Calculations on a freestanding sheet of GeSbTe$_4$Y with GGA-PBE (remark: doubtful) yield a workfunction of 3.6 eV.
Calculations on CuMnS$_7$V$_2$ (C2, monoclinic) with r2SCAN+rVV10 yield a density of states N(E) averaged over approximately E$_F$ ± 0.4 eV of 0.402 states/eV per atom, a spin polarization around the Fermi energy of 47.44 % and a maximum local spin moment of 3.545 μB.
With rSCAN, we obtain for epsilon-Ag3Sn (Pmmn) (+0.8% biaxial strain in the (010) plane) a computed energy gap of 0.0 eV. Experimentally, unstrained Ag3Sn (Pmmn) has a band gap of 0 eV (a metal, no gap).
With WC, we obtain for cubic Rb₂KScF₆ an effective mass of electrons of 0.52 m_e.
With PET-OMat-S (machine-learned potential), we obtain for B$_2$InMn$_2$ (Cmmm, orthorhombic) (+5.4% shear strain between [001] and [100]) a strain energy of 10.73 meV per atom and a τ$_{shear}$ of 5.991 GPa.
With GLLB-SC, we obtain for trigonal Ge₃SSeTe (No. 156) a computed energy gap of 0.5 eV.
Calculations on a freestanding sheet of HfS$_7$SeSn$_3$ with GGA-PBE yield an electron affinity of 5.8 eV.
Calculations on Al$_3$B$_4$N$_7$ (Cm, monoclinic) (at 8 GPa) with rVV10 (remark: doubtful: the cell isn't fully relaxed) yield a harmonic average of the effective mass of holes over crystal directions of 1.141 m_e.
Calculations on CSi$_4$ (Cm, monoclinic) (+1% biaxial strain in the (0001) plane) with r²SCAN yield an average volume per atom of 16 Å³ per atom.
Calculations on LaMgSi (I4$_1$md, tetragonal) with GGA-PBE (remark: doubtful) yield a lowest Γ-point phonon frequency excluding acoustic modes (imaginary reported as negative) of 83.93 cm⁻¹.
With revPBE, we obtain for Zr3Ti2N5 (C2/m) (+4.5% shear strain between [001] and [010]) a density of states N(E) averaged over approximately E$_F$ ± 0.2 eV of 0.394 states/eV per atom.
Calculations on marcasite P$_2$Ru with GGA-PBE yield a polycrystalline shear modulus in the Voigt-Reuss-Hill approximation of 138.9 GPa, an isotropic Young's modulus in the Voigt–Reuss–Hill (VRH) scheme of 334.8 GPa, an isotropic Poisson ratio (VRH) of 0.205, a polycrystalline longitudinal sound velocity of 7.811 km/s and a transverse sound velocity v$_t$ of the polycrystalline aggregate of 4.760 km/s.